## YVO4 (I41/amd)
derived from HSE06, and from the study of self-trapping (r2SCAN, with the carrier's self-interaction removed), with any spin-orbit correction results
calculated separation of the self-trapped hole level from the CBM (any SOC correction included in the gap): 3.69 eV

## silver mercury indium telluride AgHg2InTe4 (No. 121), (001) slab
the study of adsorption in HSE06 (starting from r2SCAN+rVV10's structures) results
adsorption energy E_ads of O at the HSE06 level: 2.12 eV
adsorption energy E_ads of S at the HSE06 level: 0.81 eV
HSE06 adsorption energy difference ΔE_O* − ΔE_S*: 1.31 eV

## cesium iron oxide Cs2FeO4 (No. 62)
r2SCAN meta-GGA results
remark: the magnetic order is undecided
net magnetic moment μ: 0.00 μB per atom

## SnSb2Te4 (No. 166)
HSE06 hybrid DFT results
calculated band gap: 0.46 eV